First-principles data

Compound & Case & Method & DOS within ~0.2 eV of EF [states/eV per atom] \\
\hline
NbSe4W & ultrathin sheet, ε_biax = +1.5% in plane & PBE+SOC & 0.541 \\